Simulation summary

GFN1-xTB (tight binding) gives trigonal ordered Sn₀.₂₅Si₀.₂₅Ge₀.₅ in P3m1 (-3% strain applied along the [1-100] axis) a volume per atom of 25.2 A^3/atom.
rev-vdW-DF2 gives rhombohedral PbSnS₃ in R3m a lattice parameter along the a axis of 3.828 angstrom, a lattice parameter c of 28.98 angstrom, a density ρ of 5.719 g/cm^3, an average nearest-neighbour interatomic distance of 2.656 angstrom, a distance from tin to the closest atom in its first coordination shell of 2.622 angstrom and a longest center-to-vertex distance in the Sn coordination polyhedron of 2.671 angstrom. Experimentally, PbSnS3 (orthorhombic, Pnma) has a density of 5.96 g/cm³.
r2SCAN predicts that rutile NbO₂ (under an applied pressure of 3 GPa) has a lattice parameter along the a axis of 4.926 angstrom, a lattice parameter c of 2.877 angstrom, a density ρ of 5.942 g/cm^3, an average nearest-neighbour interatomic distance of 1.995 angstrom, a distance from niobium to the closest atom in its first coordination shell of 1.995 angstrom and a longest center-to-vertex distance in the Nb coordination polyhedron of 2.070 angstrom. In the lab, NbO2 (C4 (rutile type), P42/mnm) at ambient pressure shows a = 4.82, c = 2.98 Å. In the lab, NbO2 (rutile type, P42/mnm) at ambient pressure shows a density of 5.9 g/cm³.
EAM (force field) predicts that hexagonal CuFe in P-6m2 has a lowest ω_opt(Γ) (< 0 if imaginary) of 88.07 cm^-1.